Calculated properties

Crystal  Case  Theory  Remark  Result
F atom transfer from adsorbed SiFI3 to the Si-terminated NbSi2(10-12) surface, leaving SiI3*  -  r2SCAN+rVV10//rev-vdW-DF2  not checked against measurements  reaction energy with each species adsorbed separately -0.90 eV
CH2NHC(ads) → CHNHC(ads) + H(ads) on the Ru(10-11) surface  -  r2SCAN+rVV10//rev-vdW-DF2  not checked against measurements  reaction energy with each species adsorbed separately -0.37 eV
CH2CO(ads) → CHCO(ads) + H(ads) on the Ir(111) surface  -  RPBE//rev-vdW-DF2  not checked against measurements  reaction energy with each species adsorbed separately -0.35 eV
CHOH(ads) → COH(ads) + H(ads) on the Co(0001) surface  -  r2SCAN+rVV10//rev-vdW-DF2  not checked against measurements  reaction energy with each species adsorbed separately -0.62 eV
the reaction Si(CH3)3(N(CH3)2)* → Si(CH3)2(N(CH3)2)* + CH3* on Mo(110)  -  optB88-vdW//rev-vdW-DF2  not checked against measurements  reaction energy with each species adsorbed separately -1.23 eV
m-ZrO2(-111) hydroxylated with 4.5 bridging OH nm⁻²  reaction O-H* + MoO2Cl2 → O-MoO2Cl* + HCl at a full inhibitor layer of butylphosphonic acid (bound by BuPO3H2 + OH* → PC4H10O3* + H2O; 4.5 per nm²), less one molecule per cell,, 1.33 nm² of surface per supercell  rev-vdW-DF2//r2SCAN+rVV10  not checked against measurements; the reference layer relaxed to a lower form  energy of the separated products relative to the separated reactants 0.60 eV
dissociation step *Al(CH3)F → *AlF + *CH3 on the (110) facet of CoAl terminated by both Al and Co  -  optB88-vdW//rev-vdW-DF2  this method puts whole depositions too far uphill  reaction energy with each species adsorbed separately -0.14 eV
the reaction cyclo[CH(SiCl)CHCHCHCH]* → cyclo[CH(Si)CHCHCHCH]* + Cl* on Si-terminated Mo3Si(110)  -  optB88-vdW//rev-vdW-DF2  not checked against measurements  reaction energy with each species adsorbed separately 0.32 eV
bare wz-ZnO(10-10) slab  etch step *Zn + *OH + HCl(g) → *Zn-Cl + H2O(g) (HCl turning OH into H2O; once the site has reacted with 1 HCl), simulation box with 1.34 nm² in-plane area  r2SCAN+rVV10  not checked against measurements  energy of the separated products relative to the separated reactants -0.30 eV
amorphous SiO2 with 4.1 OH per nm²  reaction O-H* + (O)2ZrCl2* → (O)3ZrCl* + HCl (later ligand exchange; following O-H* + ZrCl4 → O-ZrCl3* + HCl and then O-H* + O-ZrCl3* → (O)2ZrCl2* + HCl; the grafted Zr is bonded to two O and one OH of the surface), 1.45 nm² cell  ωB97M-V//r2SCAN+rVV10 with a CCSD(T) cluster correction  not checked against measurements; one patch of a glass that a learned potential made  reaction energy with products at infinite separation 1.22 eV; reaction energy, final state = products on the surface before desorption 0.71 eV; desorption energy of the gaseous product 0.51 eV
CH3CC* dissociation into CH2CC* and H* on the Si-terminated C49-TiSi2(021) surface (a < c < b)  -  r2SCAN+rVV10//rev-vdW-DF2  not checked against measurements  reaction energy with each species adsorbed separately 0.08 eV
non-crystalline Si3N4 with 4.3 surface NH2 and 4.3 surface NH per square nanometer  reaction N-H* + GeCl4 → N-GeCl3* + HCl, 1.16 nm² of surface per supercell  r2SCAN+rVV10  not checked against measurements; its edge-sharing tetrahedra may be unusually reactive; one patch of a glass that a learned potential made; the slab has a lower form  energy of the separated products relative to the separated reactants -0.06 eV
clean (111) surface of copper  reaction Hf(NEtMe)4 → Hf(NEtMe)3* + NEtMe* (Hf(NEtMe)4 = tetrakis(ethylmethylamido)hafnium), 1.48 nm² of surface per supercell  optB88-vdW//r2SCAN+rVV10  not checked against measurements  E(adsorbed products) − E(separated reactants), with the surface annealed -1.73 eV
elementary step NH3(ads) + F(ads) → NH2(ads) + HF(ads) on tetragonal MoSi2(112) with Si termination  -  r2SCAN+rVV10//rev-vdW-DF2  not checked against measurements  reaction energy with each species adsorbed separately 1.55 eV
reaction iPr-dad* → 2 CH3CH(CH3)NCH* on Ni/Si-terminated NiSi(111)  iPr-dad: 1,4-diisopropyl-1,4-diazabutadiene  rev-vdW-DF2  not checked against measurements; the surface itself rearranges  reaction energy with each species adsorbed separately -0.04 eV
the reaction HI* → H* + I* on Al-terminated θ-CuAl2(001)  -  r2SCAN+rVV10//rev-vdW-DF2  not checked against measurements  reaction energy with each species adsorbed separately -1.65 eV
the reaction AlH2(acac)* → AlH2* + acac* on Al-terminated RuAl(100)  acac: acetylacetonate  optB88-vdW//rev-vdW-DF2  this method puts whole depositions too far uphill  reaction energy with each species adsorbed separately 1.04 eV
reaction SiI* → I* + Si* on Si-terminated MnP-type RhSi(011) (axes b < a < c)  -  r2SCAN+rVV10//rev-vdW-DF2  not checked against measurements  reaction energy with each species adsorbed separately -0.31 eV
Al(C2H5)Cl(a) → Al(C2H5)(a) + Cl(a) on NiAl(110)-Al/Ni  -  RPBE//rev-vdW-DF2  this method puts whole depositions too far uphill  reaction energy with each species adsorbed separately 0.46 eV
a-HfO2 with a surface OH coverage of 6.7 per nm²  reaction O-[C3H9Si]* + HfCp(NMe2)3 → O-Hf(C5H5)(NMe2)2* + [C3H9Si]NMe2 (HfCp(NMe2)3 = (cyclopentadienyl)tris(dimethylamido)hafnium) at a full inhibitor layer of (dimethylamino)trimethylsilane (bound by SiMe3(NMe2) + H* → SiC3H9* + C2H7N; 2.5 per nm²), 1.19 nm² of surface per supercell  rev-vdW-DF2//r2SCAN+rVV10  not checked against measurements; one patch of a glass that a learned potential made; other bonds change too  energy change of reaction from isolated reactants to adsorbed products 0.61 eV
H-covered Si(001)-2×1  reaction H* + H* → H2(g) (recombinative desorption) at neighbouring atoms of two dimers in one row (Si-H and C-H), 2.36 nm² cell  rev-vdW-DF2//r2SCAN+rVV10  not checked against measurements  reaction energy with products at infinite separation 2.61 eV; reaction energy, final state = products on the surface before desorption 2.53 eV; desorption energy of the gaseous product 0.08 eV
surface reaction AlH(CH3)2F(ads) + IrF5(ads) → Al(CH3)2F(ads) + IrHF5(ads) on Al/Ir-terminated IrAl(110)  -  rev-vdW-DF2  this method puts whole depositions too far uphill; a bond is so stretched that an adsorbate may be little more than its pieces  reaction energy with each species adsorbed separately 0.91 eV
a-Si2N2O (NH2: 1.7 nm⁻², OH: 3.4 nm⁻², NH: 3.4 nm⁻²)  reaction PH3 → PH2* + H* (with the H going to the surface's N or O, opening one of the surface's Si-N bonds), 1.18 nm² of surface per supercell  rev-vdW-DF2//r2SCAN+rVV10  not checked against measurements; its edge-sharing tetrahedra may be unusually reactive; one patch of a glass that a learned potential made; the slab has a lower form  energy change of reaction from isolated reactants to adsorbed products 0.17 eV
Si(100)-(2×1), with one Cl on each dimer atom  reaction Cl* + SiMe3(NMe2) → NMe2* + SiMe3Cl (SiMe3(NMe2) = (dimethylamino)trimethylsilane), 1.18 nm² cell  optB88-vdW//r2SCAN+rVV10  not checked against measurements  energy change of reaction from isolated reactants to adsorbed products -0.69 eV; energy of the separated products relative to the separated reactants -0.30 eV; desorption energy of the gaseous by-product 0.38 eV